Formula; Space group; System; Method; Result
Na2ZnGe2Se6; I4/mcm; at 300 K; r²SCAN+rVV10; "lattice thermal conductivity along the a axis 0.73 W/m-K; lattice contribution to the b-axis thermal conductivity 0.73 W/m-K; lattice part of the thermal conductivity along c 1.6 W/m-K"
Ca6TeSe5; C2/m; at 300 K; r²SCAN+rVV10; "phonon thermal conductivity 7.8 W/m-K; isotopically pure lattice thermal conductivity 8.2 W/m-K; lattice thermal conductivity κL for 100 nm grains 4.5 W/m-K; lattice thermal diffusivity (D_lat) 5.3 mm²/s; heat capacity at constant volume (Cv) 1.48 MJ/(m³ K); heat-capacity-weighted anharmonic linewidth (% of frequency) 0.96"
ordered CaTe0.5Se0.25S0.25; P2/m; at 300 K; r²SCAN+rVV10; "phonon thermal conductivity 5.9 W/m-K; isotopically pure lattice thermal conductivity 6.1 W/m-K; lattice thermal conductivity κL for 100 nm grains 3.2 W/m-K; lattice thermal diffusivity (D_lat) 4.2 mm²/s; heat capacity at constant volume (Cv) 1.41 MJ/(m³ K); heat-capacity-weighted anharmonic linewidth (% of frequency) 1.3"
M-NdTaO4; -; at 300 K; r2SCAN; "phonon thermal conductivity 4.5 W/m-K; isotopically pure lattice thermal conductivity 4.5 W/m-K; lattice thermal conductivity κL for 100 nm grains 3.3 W/m-K; lattice thermal diffusivity (D_lat) 1.9 mm²/s; heat capacity at constant volume (Cv) 2.40 MJ/(m³ K); heat-capacity-weighted anharmonic linewidth (% of frequency) 2.6"
Nd3NiAlS7; P63; at 600 K; r2SCAN; "lattice thermal conductivity along the a axis 0.84 W/m-K; lattice contribution to the b-axis thermal conductivity 0.84 W/m-K; lattice part of the thermal conductivity along c 1.3 W/m-K"
Ba3LaIrO6; R-3c; at 600 K; r2SCAN; "lattice thermal conductivity along the a axis 1.9 W/m-K; lattice contribution to the b-axis thermal conductivity 1.9 W/m-K; lattice part of the thermal conductivity along c 2.8 W/m-K"
TmPO4; I41/amd; at 600 K; r2SCAN; "lattice thermal conductivity along the a axis 7.0 W/m-K; lattice contribution to the b-axis thermal conductivity 7.0 W/m-K; lattice part of the thermal conductivity along c 9.3 W/m-K"
Mn3TiO8; P63mc; at 300 K; r²SCAN+U; "phonon thermal conductivity 22 W/m-K; isotopically pure lattice thermal conductivity 22 W/m-K; lattice thermal conductivity κL for 100 nm grains 9.7 W/m-K; lattice thermal diffusivity (D_lat) 7.9 mm²/s; heat capacity at constant volume (Cv) 2.78 MJ/(m³ K); heat-capacity-weighted anharmonic linewidth (% of frequency) 0.80"